{"formula": "Ni4AgCu4Sn3", "sg": "Cm", "case": "Ga substituting for Sn (next to 2 Ag, 6 Cu and 4 Ni), 1 in 9", "xc": "r2SCAN+SOC", "remark": "doubtful: it includes the strain energy of another functional's geometry", "ΔE_sub [eV]": -0.53}
{"formula": "SnSr2Sb2 (100)", "sg": "P4/mbm", "case": "4.1-Å-thick slab", "xc": "MS-B86bl", "work function Φ [eV]": 3.56}
{"formula": "ordered Ba0.5Sr0.5V2MoO8", "sg": "C2/m", "xc": "SevenNet-0 (machine-learned potential)", "remark": "doubtful: the cell and its end members may not have kept one structure", "mixing energy relative to BaV2MoO8 and SrV2MoO8 in the P-3m1 structure [meV atom⁻¹]": -1.156}
{"formula": "BiRh2La2 (100)", "sg": "P4/mbm", "case": "11.5-Å-thick slab", "xc": "HSE06", "remark": "doubtful", "density of states within about 0.2 eV of the Fermi energy [states/eV per atom]": 0.425}
{"formula": "chalcopyrite SnZnAs2", "sg": "I-42d", "case": "bismuth substituting for tin (Bi_Sn), substituted fraction x = 1/8", "xc": "r2SCAN+rVV10", "computed energy of the lowest unoccupied state relative to the highest occupied state [eV]": 0.000}
{"formula": "PtTe", "sg": "R-3m", "xc": "SG4", "density of states within about 0.4 eV of the Fermi energy [states/eV per atom]": 0.461}
{"formula": "ordered CaMgSi0.75Ge0.25", "sg": "I4mm", "xc": "r²SCAN", "remark": "doubtful: the gap is so narrow that the bands may be inverted", "direction-averaged hole mass mh (harmonic mean) [m0]": 0.206}
{"formula": "Bi2AuSm", "sg": "P4/nmm", "xc": "PET-OMat-S (machine-learned potential)", "average volume per atom [Å3/atom]": 27.2}
{"formula": "AgV2O6 (100)", "sg": "P-1", "case": "3.5-Å-thick slab", "xc": "r²SCAN", "computed bandgap [eV]": 0.21}
{"formula": "InGa3S4", "sg": "R3m", "case": "Sn substituting for Ga (site 1 of 3), 1 in 12", "xc": "PET-OMat-S+D3(BJ) (machine-learned potential)", "ΔE_sub [eV]": 1.02}
{"formula": "PtY2Te (10-10)", "sg": "R-3m", "case": "10.6-Å-thick slab", "xc": "r²SCAN", "work function Φ [eV]": 3.39}
{"formula": "AlAu5Mn", "sg": "P4/mmm", "xc": "PBEsol+DMFT", "largest local d moment surviving at long times in the paramagnet [μ_B]": 3.963, "largest instantaneous d-shell magnetic moment [μ_B]": 4.029}
{"formula": "InGeO3", "sg": "P-31m", "case": "(10-10) surface, 9.2 Å film", "xc": "PBEsol", "computed bandgap [eV]": 1.23}
{"formula": "Mg2NiO3", "sg": "P-3m1", "xc": "PBEsol+SOC", "magnetization M [μ_B/atom]": 0.33}
{"formula": "CaIrPtSi2", "sg": "P4/nmm", "case": "(100) surface, 8.2 Å film", "xc": "r2SCAN+SOC", "density of states within about 0.2 eV of the Fermi energy [states/eV per atom]": 0.496}
{"formula": "Nb4Ta3CN6", "sg": "I4mm", "xc": "vdW-DF3-opt2", "enthalpy of formation [eV per atom]": -1.12}